Within HSE06 on r²SCAN geometries, an O atom (bonded to 1 In, 1 Ga and 1 Zn at 1.80 to 2.10 Å) in low-density a-InGaZnO<sub>4</sub> model with ρ = 4.75 g·cm⁻³ (defect-free quenched configuration #4) (remark: such values missed their lab check; a learned potential made the glass) is found to have an oxygen-17 quadrupolar coupling C_Q of 4.82 MHz.